DFT results

Q: What does r2SCAN give for O_i in the Mo(110)-electrode/amorphous SiO2/Mo(110)-electrode stack with 1.8 nm⁻² of excess O (interface 1, 7.3 Å from the electrode's outermost plane, within the amorphous SiO2, 8.9×10¹³ per cm²) (remark: one site in one model; includes another atom's leaving its site; only metastable here)?
A: The shortest bond length of the O atom, to Si is 1.6 Å.